Calculated properties

Within GFN1-xTB (tight binding), monoclinic GeSi2N4 (space group Pm, #6) (+2.4% biaxial strain in the (100) plane) is found to have an electron effective mass m* of 0.86 m_e.

tetragonal InAlSb2 (space group I-42d, #122) (+3% biaxial strain in the (001) plane) was studied in HSE06, where its calculated VBM–CBM gap equals 0.80 eV.

Within MACE-MPA-0 (machine-learned potential), triclinic CuWO4 (cupric tungstate) (space group P-1, #2) (-1% uniaxial strain along [010]) is found to have an energy relative to the unstrained structure of 0.496 meV atom⁻¹ and an applied uniaxial stress (σ > 0 for tension) of -1.330 GPa.

A sheet of CdS was studied in HSE06@PBE, where its electron affinity χ equals 4.12 eV.